DFT results

[r2SCAN+rVV10] clean GaAs(001) with the c(4×4)β reconstruction, neutral Cd atom on Ga's site, slab model with a 1.28 nm² lateral cell (remark: this method missed its lab check; may include the trapping of the dopant's carrier): segregation energy from the ninth atomic layer to the third atomic layer (negative if favourable) = -0.46 eV, segregation energy from the ninth atomic layer to the fifth atomic layer (negative if favourable) = -0.08 eV, segregation energy from the ninth atomic layer to the seventh atomic layer (negative if favourable) = -0.05 eV
[r2SCAN+rVV10] clean AlAs(001)-c(4×4)β, neutral Zn atom on Al's site, 1.28 nm² cell (remark: this method missed its lab check; a carrier lies partly on the slab's underside; may include the trapping of the dopant's carrier): segregation energy from the ninth atomic layer to the third atomic layer (negative if favourable) = -0.47 eV, segregation energy from the ninth atomic layer to the fifth atomic layer (negative if favourable) = -0.12 eV, segregation energy from the ninth atomic layer to the seventh atomic layer (negative if favourable) = 0.00 eV